DFT results

formula	symmetry	method	remark	result
tetragonal Hf2PbSrO6	P4/mmm	DFT (r2SCAN)	doubtful	ΔH_f -3.27 eV atom⁻¹
monoclinic VTiHf2O8	Cm	DFT (PBEsol)	-	net magnetization 0.08 μB/atom